Calculated properties

ordered Zr0.5Hf0.5MoSi2 (Pmm2) by WC → electronic density of states near the Fermi level (within about 0.2 eV) 0.599 states/eV per atom